Computed values

At the GGA-PBEsol level, a Ru7Co(11-20) slab (P-6m2) (4.0 Å thick) shows a net spin moment of 0.22 μ_B/atom.
According to r2SCAN+D3(BJ), a two-dimensional structure of ordered BiSbS0.5Te2.5 (P2/m) (layer number N = 1) has an energy of cleavage of 0.32 J/m2.
At the r²SCAN level, RhZnSn (F-43m) shows a density of states within about 0.2 eV of the Fermi energy of 0.480 states/eV per atom and a mean Fermi velocity ⟨vF⟩ of 8.790 10⁵ m/s.
At the PET-OMAD-S (machine-learned potential) level, neutral Ru_i in ordered LaRuGe0.5Si0.5 (P4mm) (pure-element reservoirs, 24-atom supercell) shows a formation energy E_f of 1.31 eV.
At the GGA-PBEsol level, a MnSbS2Cl(010) slab (Pnma) (3.8 Å thick) (remark: not the ground state) shows a surface energy of 0.26 J/m2.
At the GGA-PBEsol level, neutral C_i in Hf6CN (P-31c) (pure-element reservoirs, 32-atom supercell) shows a formation energy E_f of -1.64 eV.
At the MACE-MPA-0 (machine-learned potential) level, the (110) surface of Nb5Mn4Ru (P4/mmm) (4.3 Å film) shows a surface energy of 1.92 J/m2.
At the TM level, neutral Li_i in filled skutterudite ThFe4P12 (pure-element reservoirs, 34-atom supercell) (remark: doubtful: it includes the strain energy of another functional's geometry) shows a formation energy E_f of 1.84 eV.
At the HSE12 level, a FeCo4Ni(11-20) slab (P3m1) (3.7 Å thick) (remark: doubtful: it includes the strain energy of another functional's geometry) shows a surface energy of 1.25 J/m2.
At the HSE12s level, a MnFeGe(010) slab (Pmmn) (9.4 Å thick) shows a work function Φ of 4.37 eV.
At the r2SCAN+rVV10 level, Mn_Ti (site 2 of 2) in La4Ti3O12 (R-3) (1 out of 6) shows a total spin magnetic moment of the cell of 3 μB.
At the GGA-PBEsol level, Ce6CoSn2 (P-62m) (remark: doubtful) shows a spin polarisation in the vicinity of the Fermi level of 11.54 % and a largest local magnetic moment (spin contribution) of 0.227 μB.